{"formula": "monoclinic KLiMgO2", "sg": "C2/m", "xc": "r²SCAN", "electron effective mass m* [mₑ]": 0.46}
{"formula": "orthorhombic CaAg2SiS4", "sg": "I222", "xc": "optB88-vdW", "electron effective mass m* [mₑ]": 0.25}
{"formula": "trigonal Pb4CdSnSe6", "sg": "P-3m1", "xc": "r²SCAN", "remark": "doubtful", "electron effective mass m* [mₑ]": 0.15}
{"formula": "cubic LiScIrSb", "sg": "F-43m", "xc": "r²SCAN", "electron effective mass m* [mₑ]": 1.42}